- amorphous InGaZnO4 (cooled at 270 K/ps), O atom (bonded to 1 In, 1 Ga and 2 Zn; to 1 In, 1 Ga and 1 Zn without the defect; 3.51 Å from the defect) at an O vacancy (charge +2; the missing O was bonded to 1 In, 1 Ga and 1 Zn; nearest metals In at 1.9 Å, Zn at 2.0 Å, Ga at 2.5 Å, Ga at 3.1 Å and Ga at 3.3 Å): r2SCAN (remark: not checked against measurements; a learned potential made the glass; without the cell's charged background, about 0.2 eV higher per unit of positive charge; with the core hole its sign may differ) initial-state contribution to the O 1s binding energy shift from the average over O atoms in the defect-free film -0.22 eV, initial-state O 1s core-level binding energy shift relative to the same atom in the defect-free structure 0.05 eV